Simulation summary

Within DFT-LDA, VGeO4 (I-4, no. 82) is found to have a net moment of 0.17 μB/atom.

Within mTASK, FeGaI6 (Cm) (at 1 GPa) is found to have a net moment of 0.62 μB/atom.